First-principles data

compound; space group; system; measured; method; remark; computed smallest direct gap [eV]
rhombohedral yttrium orthoaluminate (YAlO3); R-3c, no. 167; (11-20) surface, 7.9 Å thick; -; HSE06@PBE; -; 5.659
Cu2WP2Cl2; Fmm2; sheet, 2 layers; -; r²SCAN+D3(BJ); doubtful: the gap is so narrow that the bands may be crossed or inverted; 0.027
1T-SnSe2; P-3m1; sheet, 1 layer; bulk SnSe2 (CdI2 type, P-3m1): smallest direct gap = 1.62 eV (single crystal, 300 K, forbidden direct transitions, optical absorption edge); HSE06@PBE; -; 1.755
trigonal GeSSe; P3m1, no. 156; two-dimensional (2D) nanosheet, N = 3 layers; -; DFT-HSE06; -; 1.077